Computed values

Co2PtSi6 (space group Immm), in the Co2NiSi6 lattice | PBE | density of states N(E) averaged over approximately EF ± 0.2 eV 0.244 states/eV per atom
CsRb (space group P4/mmm), -3.6% biaxial strain in the (001) plane | AM05 | density of states N(E) averaged over approximately EF ± 0.2 eV 1.002 states/eV per atom | average vF 4.797 10⁵ m/s
BaSnO2S (space group P4/mmm), at 2 GPa | r2SCAN (remark: doubtful) | density of states N(E) averaged over approximately EF ± 0.2 eV 0.052 states/eV per atom
WTaS2Se2 (space group P-6m2), [11-20], [0001] shear strain component = +1.12% | optB88-vdW | density of states N(E) averaged over approximately EF ± 0.2 eV 0.437 states/eV per atom | energy difference ΔE with respect to the unstrained lattice 0.080 meV atom⁻¹ | stress in shear 0.110 GPa
LiHg6Cd (space group P4/mmm), in the LiAu6Cd lattice | LAK | density of states N(E) averaged over approximately EF ± 0.2 eV 0.234 states/eV per atom
titanium monoxide (space group P-6m2) | revPBE (remark: doubtful) | density of states N(E) averaged over approximately EF ± 0.2 eV 0.031 states/eV per atom
AgIn (space group P-6m2), +4.5% isotropic strain within the (0001) plane | WC+SOC | density of states N(E) averaged over approximately EF ± 0.2 eV 0.321 states/eV per atom | average vF 11.05 10⁵ m/s
Cd4S2SeTe (space group Pmm2), at 1.5 GPa | LDA | density of states N(E) averaged over approximately EF ± 0.2 eV 0.168 states/eV per atom